First-principles data

Ag3Cu3P2S8 (01-1) surface (P1), terminated by AgS over AgS and Cu, from the bulk band edges by r2SCAN -> VBM depth below vacuum 5.08 eV
GeSeS (P21/c), Se-on-Ge antisite defect by r2SCAN+rVV10 with HSE06 band edges (remark: further charges may be stable) -> (2+/0) defect level above the top of the valence band 0.70 eV, (2+/0) defect level below the bottom of the conduction band 1.91 eV
BaAg2MgV2O8 (10-10) surface (P-3), terminated by AgO (out of AgVO2) over VO (out of AgVO2) and O, from the bulk band edges by HSE06 -> E_vac − E_CBM 2.86 eV
Y6Pt13Ga4 (Im-3m), (110) surface, ending in 2 Y over 4 Pt by r2SCAN -> work function φ 3.63 eV